1. Cu2HfMgTe4 (No. 121): WC volume 29.2 Å³ per atom
2. AsB2GaN2 (No. 42): rev-vdW-DF2 volume 12.4 Å³ per atom
3. O8SnTi3 (No. 3), +1.5% uniaxial strain along [100]: DFT-PBEsol volume 10.7 Å³ per atom
4. Au2HgSSiTe3 (No. 8): DFT-HSE06 volume 28.7 Å³ per atom